First-principles data

TaVSi [No. 129], (100) surface, 12.3 Å film | r²SCAN+SOC | density of electronic states g(E) within roughly 0.2 eV on either side of the Fermi level 0.667 states/eV per atom
Hf5Si3 [No. 193], substitutional antimony on the silicon site, 1 in 12 | r²SCAN | substitutional energy 0.91 eV
Ba5Ag [No. 123], (101) surface, 8.1 Å film | r²SCAN | average nearest-neighbour interatomic distance 3.628 Å | film thickness t from the outermost nuclear positions 8.149 Å | separation of the closest pair of atoms 2.769 Å
PtAg3 [No. 187] | PET-MAD-S 1.6 (machine-learned potential) | single-crystal elastic constant C44 18.96 GPa | polycrystalline Poisson's ratio ν (Hill average) 0.359
ordered Hf0.5Ti0.5C [No. 59], (100) surface, 9.5 Å film | HSE | E_vac − E_F 3.45 eV
MgHf2Pd9 [No. 123], substitutional zinc on the palladium site (site 2 of 4), 1 in 18 | MACE-MPA-0 (machine-learned potential) | substitutional energy 0.73 eV
ordered GaTe0.5Se0.5 [No. 186], free-standing 2D crystal, 2 layers | HSE06+D3 | average nearest-neighbour interatomic distance 2.507 Å | vertical distance between the top and bottom atoms 13.30 Å | average interlayer spacing 8.448 Å
Na3Sr3La3OF17 [P1] | r²SCAN+D4 | largest atomic spin magnetic moment 0.903 μ_B
double perovskite Ca3TeO6, substitutional phosphorus on the oxygen site (site 2 of 3), 1 in 24 | MACE-MPA-0 (machine-learned potential) | substitutional energy 5.97 eV
MoWB4 [Cm] | TM | density of electronic states g(E) within roughly 0.4 eV on either side of the Fermi level 0.290 states/eV per atom
Sc2In3 [P4/m], (110) surface, 10.0 Å film | r²SCAN | density of electronic states g(E) within roughly 0.2 eV on either side of the Fermi level 0.721 states/eV per atom
ordered PdGe0.5Si0.5 [No. 4], (100) surface, 4.9 Å film | HSE (remark: doubtful) | E_vac − E_F 4.47 eV
MgAgCl3 [No. 11], (001) surface, 17.7 Å film | GGA-PBEsol | VBM depth below vacuum 6.44 eV
NbFeGe [No. 62], (001) surface, 10.5 Å film | HSE | density of electronic states g(E) within roughly 0.2 eV on either side of the Fermi level 0.374 states/eV per atom | spin polarisation in the vicinity of the Fermi level -5.58 % | largest atomic spin magnetic moment 3.096 μ_B
Pd3Sn4 [No. 166] | SevenNet-0 (machine-learned potential) | Voigt–Reuss–Hill shear modulus 12.43 GPa | modulus of elasticity (Hill average) 35.53 GPa | single-crystal elastic constant C11 93.09 GPa | single-crystal elastic constant C12 75.53 GPa | single-crystal elastic constant C13 77.92 GPa | single-crystal elastic constant C33 111.3 GPa
In7GaTe8 [C2], neutral In vacancy (site 4 of 5), 32-atom cell | GGA-PBEsol | mean radial displacement of the defect's first coordination shell (positive outward) -0.064 Å | maximum host-atom displacement 0.429 Å